First-principles data

AlB2-type hafnium diboride [P6/mmm]
functional: r2SCAN-L
DOS near EF (about ±0.2 eV): 0.104 states/eV per atom

H6InGaN2F6 [Cm], -1% biaxial strain in the (001) plane
functional: DFT-PBEsol
energy difference ΔE with respect to the unstrained lattice: 0.645 meV/atom
⟨σ∥⟩ (tension positive): -0.608 GPa